DFT results

When NaCdP (P4/nmm) is calculated with PET-OMAD-S (machine-learned potential), the lowest optical phonon at the zone centre (negative if imaginary) is 87.54 cm⁻¹.

When ordered Cs0.5K0.5CuCdS2 (Cmm2) is calculated with PBEsol (remark: doubtful: the cell and its end members may not have kept one structure), the energy of mixing from CsCuCdS2 and KCuCdS2 in the Cmme structure is 5.357 meV/atom.

When Ir2SnPb3 (Pn-3m) (+3% shear strain between [001] and [110]) is calculated with PET-OMAD-S+D3(BJ) (machine-learned potential) (remark: without LO-TO splitting), the highest zone-center phonon is 153 cm⁻¹.

When ordered MgS0.25Se0.75 (Cm) is calculated with HSE06, the volume is 25.4 Å³ per atom.

When CrIr3 (Pm-3m) (+3% uniaxial strain along [111]) is calculated with vdW-DF, the magnetic moment is 0.33 μB per atom.

We ran PBEsol on CaAl2S4 (I422) and found that its static dielectric constant is 12.3.

When InO (I4/mmm) is calculated with r2SCAN, the theoretical band gap is 1.05 eV.

When CaMn2As2 (P-3m1) (+3% biaxial strain in the (0001) plane) is calculated with PBEsol (remark: not the ground state), the lowest optical phonon at the zone centre (negative if imaginary) is 91.78 cm⁻¹.